r²SCAN predicts that interstitial O atom in the vicinity of the a-SiO$_{2}$/a-InGaZnO$_{4}$ interface (interface 1, 4.7 Å into a-InGaZnO$_{4}$, bonds to 1 Ga + 1 In + 1 O (q = +2) and to 2 Ga + 2 In (q = -2)) (remark: one site in one model; a metastable level in HSE06; the glass itself may hold the carrier; the defect moves or rebonds away from this site; its depth differs with its charge; the same calculation in HSE06 missed its lab check) has a thermodynamic charge-state transition energy (+1/0) measured from the valence band top of amorphous InGaZnO$_{4}$ of 0.07 eV.
r²SCAN+rVV10//rev-vdW-DF2 predicts that the reaction MoCp(CO)2(NO)* → Mo(cyclo[CCHCHCHCH])(CO)2(NO)* + H* on Mo(110) precovered with 6.8 O per nm² (1.75 nm² cell) (remark: the same calculation in rev-vdW-DF2 missed its lab check on clean surfaces' barriers; the barrier may be too high, as the path starts above the reactants' lowest state) has a TS energy vs. gas-phase reactant of -4.12 eV and a coverage-induced shift of the transition-state energy from its clean-surface value, both relative to the gas phase of 0.59 eV.
r²SCAN predicts that Sr on La's site next to Zr on La's site in hexagonal La2O3 (P-3m1) (charge 0, atom: Zr with 5 O at 2.04 to 2.20 Å, part of the defect) has a ground-state q$_{Bader}$(Zr) of 2.53 e.
LAK on r²SCAN geometries gives an O atom (bonded to 2 Ga and 1 Zn; 2.84 Å from the defect) at an O vacancy (charge +2; the missing O was bonded to 2 Ga and 1 Zn; nearest metals Zn at 2.2 Å, Ga at 2.4 Å, Ga at 2.9 Å, Zn at 3.3 Å and Ga at 3.3 Å) in amorphous Ga-Zn-O with Ga:Zn = 5:1 (remark: such values missed their lab check; a learned potential made the glass; includes a lasting rearrangement of the glass) a ¹⁷O QCC (C_Q) of 5.90 MHz.
HISS predicts that substitutional osmium on the magnesium site (Os$_{Mg}$) in MgO (Fm$\bar{3}$m, #225) (net magnetization 1 μB (q = +1), 0 μB (q = 0)) (remark: such values missed their lab check) has a spectral width of the emission at T = 0 K (e⁻ capture, initial q = +1) of 0.76 eV.
DD-r²SCAN gives the yttrium-yttrium pair (Y$_{Hf}$–Y$_{Hf}$) in HfSiO$_{4}$ (I4$_{1}$/amd, #141) (global-minimum configuration found for each charge state) (remark: not checked against measurements) a V$_{rel}$ (q = -1, E$_{F}$ = VBM) of 18.5 Å³ and a defect relaxation volume in charge state -1 at E$_{F}$ = E$_{CBM}$ of 14.6 Å³.
DD-r²SCAN predicts that a silicon-vacancy complex (V$_{Ge}$–Si$_{Ge}$) in diamond-cubic Ge (net magnetization 1 μB (q = -1), 2 μB (q = -2)) (remark: the spin is unsure; the pair isn't bound at some charges; such values missed their lab check) has a vertical PL energy, conduction band electron captured by the defect at q = -1 of 0.31 eV, a vertical excitation energy from the defect level to the CBM, initial charge state -2 of 0.38 eV, a photon energy of vertical emission on hole capture at charge -2, if radiative of 0.32 eV and a vertical valence-band-to-defect transition energy, initial charge -1 of 0.39 eV.
transition-state theory with Eckart tunneling on ωB97M-V//ωB97X-D3(BJ) predicts that the reaction of Al(C$_{2}$H$_{5}$)$_{3}$ with CH$_{3}$SH to form Al(C$_{2}$H$_{5}$)$_{2}$(CH$_{3}$S) and C$_{2}$H$_{6}$ in the gas phase (remark: this method missed its lab check on rates) has a base-10 logarithm of the high-pressure-limit probability of reaction per collision at 100 °C of -7.2, a base-10 logarithm of the high-pressure-limit probability of reaction per collision at 200 °C of -6.9, a base-10 logarithm of the high-pressure-limit probability of reaction per collision at 300 °C of -6.7 and a base-10 logarithm of the high-pressure-limit probability of reaction per collision at 400 °C of -6.5.
PBEsol on r²SCAN geometries predicts that an excess Si atom in non-crystalline Ru$_{46}$W$_{28}$N$_{26}$ (relaxed from the largest voids, site-averaged) (remark: not checked against measurements; a learned potential made the glass; the glass settled further at some sites) has a solution energy relative to bulk Si of -0.73 eV.
PBEsol on r²SCAN+rVV10 geometries gives Ruddlesden-Popper Sr$_{4}$Ti$_{3}$O$_{10}$ with 1 K_Sr + 1 Ta_Ti in a supercell of 2 formula units (lowest-energy ordering found, stress-free, space group C2, RP reference cell with a ≤ b) (remark: not checked against measurements) a ⟨Z*$_{aa}$⟩ of O of -3.03 e, an average O Born charge Z* parallel to b of -3.03 e and an average Born effective charge of O along the c axis of -2.69 e.
rev-vdW-DF2 gives the reaction H$_{2}$* → 2 H* on Al/Ni-terminated NiAl(110) precovered with 14.9 H per nm² (in-plane cell area 0.94 nm²) (remark: this method missed its lab check on clean surfaces' barriers; DFT didn't follow the whole path) a barrier height from the adsorbed reactant to the transition state of 0.42 eV and a TS energy vs. gas-phase reactant of 0.32 eV.
HSE06 on r²SCAN geometries gives an O atom (bonded to 1 Ga and 3 Zn; 2.43 Å from the defect) at an O vacancy holding one H (charge -1; as H on metal; the missing O was bonded to 1 Ga and 3 Zn; nearest metals Ga at 1.6 Å, Zn at 1.7 Å, Zn at 2.1 Å, Zn at 2.2 Å and Zn at 3.0 Å) in amorphous Ga-Zn-O with Ga:Zn = 1:5 (remark: such values missed their lab check; a learned potential made the glass; it may ionize in a larger cell; metals trap two of the electrons, and in HSE06 such forms are almost never as stable as charge +1) a ¹⁷O QCC (C_Q) of -3.41 MHz.